monoclinic Sn3CuOs2Nb3 (space group Cc), (11-1) slab | DFT-r2SCAN (remark: may be polar) | surface energy 2.03 J m⁻²